{"formula": "FH2K3", "sg": "I4/mmm, No. 139", "case": "neutral missing K atom (VK) (next to 4 F and 2 H), 30-atom supercell, referenced to the pure elements", "xc": "r2SCAN+rVV10", "defect formation enthalpy ΔHf [eV]": 3.6}
{"formula": "S2Ti", "sg": "I4/m, No. 87", "case": "neutral missing Ti atom (VTi), 36-atom supercell, S-rich conditions", "xc": "LAK", "remark": "doubtful: it includes the strain energy of another functional's geometry", "defect formation enthalpy ΔHf [eV]": 2.1}
{"formula": "Ti6Cr2C3N5", "sg": "P1", "case": "neutral C vacancy (site 2 of 3), 32-atom cell, from the pure elements", "xc": "MACE-MPA-0 (machine-learned potential)", "defect formation enthalpy ΔHf [eV]": 1.2}
{"formula": "In2Al2AsSb3", "sg": "P-4m2", "case": "neutral As-on-Sb antisite (next to 4 In), 32-atom cell, from the pure elements", "xc": "PBEsol", "defect formation enthalpy ΔHf [eV]": -0.3}
{"formula": "Al4CoIrNi2", "sg": "I4mm, No. 107", "case": "neutral Al-on-Ir antisite (AlIr), 32-atom supercell, referenced to the pure elements", "xc": "mBEEF", "remark": "doubtful: it includes the strain energy of another functional's geometry", "defect formation enthalpy ΔHf [eV]": 2.5}
{"formula": "Ag2GaGeTe4", "sg": "I-4, No. 82", "case": "neutral missing Ga atom (VGa), 32-atom supercell, referenced to the pure elements", "xc": "HSE06", "remark": "doubtful: it includes the strain energy of another functional's geometry", "defect formation enthalpy ΔHf [eV]": 0.1}
{"formula": "Co5Ni6Pd", "sg": "Cmmm, No. 65", "case": "neutral missing Co atom (VCo) (site 1 of 3), 36-atom supercell, referenced to the pure elements", "xc": "HSE06", "remark": "doubtful: it includes the strain energy of another functional's geometry", "defect formation enthalpy ΔHf [eV]": 2.1}
{"formula": "Ba2CuHgO4", "sg": "P4/mmm, No. 123", "case": "neutral missing Hg atom (VHg), 32-atom supercell, referenced to the pure elements", "xc": "PBEsol", "defect formation enthalpy ΔHf [eV]": 1.5}
{"formula": "Mg2Pd3Sc", "sg": "P4/mmm, No. 123", "case": "neutral missing Pd atom (VPd) (next to 8 Mg and 6 Pd), 48-atom supercell, referenced to the pure elements", "xc": "HSE06", "remark": "doubtful: it includes the strain energy of another functional's geometry", "defect formation enthalpy ΔHf [eV]": 1.7}
{"formula": "Y4RuNi3", "sg": "P4/mmm", "case": "neutral Ni vacancy (site 1 of 2), 32-atom cell, from the pure elements", "xc": "HSE06", "remark": "doubtful: it includes the strain energy of another functional's geometry", "defect formation enthalpy ΔHf [eV]": 0.9}
{"formula": "AsIn4NP2", "sg": "Amm2, No. 38", "case": "neutral P-on-N antisite (PN), 32-atom supercell, referenced to the pure elements", "xc": "MACE-MPA-0 (machine-learned potential)", "defect formation enthalpy ΔHf [eV]": -1.3}
{"formula": "La2Ru5Si4", "sg": "Fmmm, No. 69", "case": "neutral Si self-interstitial (Si(i)), 33-atom supercell, referenced to the pure elements", "xc": "PET-OMat-S (machine-learned potential)", "defect formation enthalpy ΔHf [eV]": 1.5}
{"formula": "CuFePt", "sg": "Imm2, No. 44", "case": "neutral missing Cu atom (VCu), 27-atom supercell, referenced to the pure elements", "xc": "r2SCAN", "defect formation enthalpy ΔHf [eV]": 1.1}
{"formula": "Al2Ga2In3P7", "sg": "R3m, No. 160", "case": "neutral In-on-Ga antisite (InGa) (site 2 of 2), 42-atom supercell, referenced to the pure elements", "xc": "HSE06", "remark": "doubtful: it includes the strain energy of another functional's geometry", "defect formation enthalpy ΔHf [eV]": 0.3}
{"formula": "Be12W", "sg": "I4/mmm, No. 139", "case": "neutral H interstitial defect (H(i)), 52-atom supercell, W-rich conditions", "xc": "MS1", "remark": "doubtful: it includes the strain energy of another functional's geometry", "defect formation enthalpy ΔHf [eV]": 1.0}
{"formula": "CuO6PoRa2", "sg": "Fm-3m, No. 225", "case": "neutral Po-on-Cu antisite (PoCu), 40-atom supercell, referenced to the pure elements", "xc": "HSE06", "remark": "doubtful: it includes the strain energy of another functional's geometry", "defect formation enthalpy ΔHf [eV]": -4.1}
{"formula": "Cu2F2H3KO8P2", "sg": "C2/m, No. 12", "case": "neutral missing H atom (VH) (2-fold site), 36-atom supercell, referenced to the pure elements", "xc": "HSE06", "remark": "doubtful: it includes the strain energy of another functional's geometry", "defect formation enthalpy ΔHf [eV]": 3.7}
{"formula": "Hf3Ti2C2N3", "sg": "R-3m", "case": "neutral N vacancy (next to 6 Hf), 40-atom cell, from the pure elements", "xc": "r2SCAN+SOC", "remark": "doubtful: it includes the strain energy of another functional's geometry", "defect formation enthalpy ΔHf [eV]": 3.5}
{"formula": "CuPbSe3Yb", "sg": "Cmcm, No. 63", "case": "neutral Pb-on-Yb antisite (PbYb), 36-atom supercell, referenced to the pure elements", "xc": "HSE06", "remark": "doubtful: it includes the strain energy of another functional's geometry", "defect formation enthalpy ΔHf [eV]": 3.5}
{"formula": "O9Sr3Ta2Ti", "sg": "P-3m1, No. 164", "case": "neutral missing Sr atom (VSr) (site 2 of 2), 30-atom supercell, referenced to the pure elements", "xc": "r2SCAN", "defect formation enthalpy ΔHf [eV]": 2.4}
{"formula": "AlCu2GaO4", "sg": "Pmma, No. 51", "case": "neutral Ga-on-Cu antisite (GaCu) (site 2 of 2), 32-atom supercell, referenced to the pure elements", "xc": "HSE06", "remark": "doubtful: it includes the strain energy of another functional's geometry", "defect formation enthalpy ΔHf [eV]": 0.9}
{"formula": "CSi3Sn", "sg": "C2/m, No. 12", "case": "neutral missing Si atom (VSi) (next to 1 C), 30-atom supercell, referenced to the pure elements", "xc": "PET-OMat-S (machine-learned potential)", "defect formation enthalpy ΔHf [eV]": -0.8}
{"formula": "H6PtSr2", "sg": "Cmce, No. 64", "case": "neutral missing Sr atom (VSr), 36-atom supercell, referenced to the pure elements", "xc": "LDA", "remark": "doubtful: it includes the strain energy of another functional's geometry", "defect formation enthalpy ΔHf [eV]": 6.8}
{"formula": "AgAuTi4", "sg": "P4/mmm, No. 123", "case": "neutral Ag-on-Ti antisite (AgTi) (next to 4 Ag and 8 Ti), 24-atom supercell, referenced to the pure elements", "xc": "r2SCAN", "defect formation enthalpy ΔHf [eV]": 1.0}
{"formula": "HfRhSn", "sg": "P-62c, No. 190", "case": "neutral missing Sn atom (VSn), 36-atom supercell, referenced to the pure elements", "xc": "LAK", "remark": "doubtful: it includes the strain energy of another functional's geometry", "defect formation enthalpy ΔHf [eV]": 2.1}
{"formula": "AsIn6P4Sb", "sg": "C2, No. 5", "case": "neutral missing P atom (VP) (site 3 of 4), 36-atom supercell, referenced to the pure elements", "xc": "HSE06", "remark": "doubtful: it includes the strain energy of another functional's geometry", "defect formation enthalpy ΔHf [eV]": 2.8}
{"formula": "Si4Sn", "sg": "Cm, No. 8", "case": "neutral Sn-on-Si antisite (SnSi) (site 4 of 5), 30-atom supercell, Sn-rich conditions", "xc": "LDA", "remark": "doubtful: it includes the strain energy of another functional's geometry", "defect formation enthalpy ΔHf [eV]": 0.3}
{"formula": "AsCs2PSr2", "sg": "P4mm, No. 99", "case": "neutral missing Cs atom (VCs) (next to 1 P), 24-atom supercell, referenced to the pure elements", "xc": "PBEsol", "defect formation enthalpy ΔHf [eV]": 1.9}
{"formula": "As2In3P", "sg": "P3m1, No. 156", "case": "neutral missing In atom (VIn) (site 3 of 6), 48-atom supercell, referenced to the pure elements", "xc": "PBEsol", "remark": "doubtful", "defect formation enthalpy ΔHf [eV]": 3.1}
{"formula": "PdPtZr6", "sg": "Pm-3, No. 200", "case": "neutral Zr-on-Pd antisite (ZrPd), 32-atom supercell, referenced to the pure elements", "xc": "PET-MAD-S 1.6 (machine-learned potential)", "defect formation enthalpy ΔHf [eV]": 1.6}
{"formula": "GeSi3TaW", "sg": "P4mm, No. 99", "case": "neutral missing Si atom (VSi) (next to 1 Ge, 4 Si, 1 Ta and 4 W), 24-atom supercell, referenced to the pure elements", "xc": "HSE06", "remark": "doubtful: it includes the strain energy of another functional's geometry", "defect formation enthalpy ΔHf [eV]": 3.4}
{"formula": "As3Ga3InSb", "sg": "Amm2, No. 38", "case": "neutral missing Ga atom (VGa) (next to 2 As and 2 Sb), 32-atom supercell, referenced to the pure elements", "xc": "LDA", "remark": "doubtful: it includes the strain energy of another functional's geometry", "defect formation enthalpy ΔHf [eV]": 2.6}